First-principles data

Task: estimate the r2SCAN on HSE06 geometries result for Tc on Al's site in wurtzite AlN (P63mc) (charge +2, spin 1, about C3v symmetry, nucleus: N with 1 Tc at 1.94 Å and 3 Al at 1.96 Å, 1.94 Å from the atom with the most spin).
Answer: ¹⁴N nuclear quadrupole coupling constant 1.46 MHz and local spin population from Voronoi analysis 0.116 electrons

Q: What does DFT (r2SCAN) give for RuAl (CsCl-type) Σ9[1-10](221) STGB with W on Al sites (3.75 solute atoms per nm²) (remark: the solute's site lies off the boundary plane)?
A: The closest W-Ru approach is 2.51 angstrom, the closest W-Al approach is 2.83 angstrom, the Bader charge qB of the W impurity is 0.78 e and the Δδn (normal expansion, relative to clean GB) is 0.13 angstrom.

Task: estimate the DFT-PBEsol result for the band of the Si-O stretch of OH bonded to Si (mixed with the motion of the slab's own bonds; one mode per cell) at the reacting site after the step O-HfBr3* + H2S → O-HfBr2(SH)* + HBr (earlier: HfBr4 binds at O-H and loses Br as HBr) on α-cristobalite SiO2(101) with 4.9 single silanols per nm² (1.6 nm² cell) (remark: the product may have lower forms).
Answer: average interatomic distance in the bonds that stretch 1.624 angstrom

Q: What does r2SCAN+rVV10 give for a shorted capacitor of tetragonal (P4mm) BaTiO3 (001) on SrO-ended SrRuO3(001) and under TiN(001) (17 cation planes thick, ending in TiO2, cubic perovskite SrRuO3 and rock-salt TiN strained to fit the film, abrupt single-domain model, polarized away from the top interface, reached by spontaneous reversal from the opposite polarity) (remark: not checked against measurements; the top electrode is strained by up to 6.1%; sensitive to spin; carriers spilled into the film in r2SCAN+rVV10, so barriers and fields reflect a pinned band edge, not the interface)?
A: The electric displacement field at the center of the film is 35.5 μC/cm2.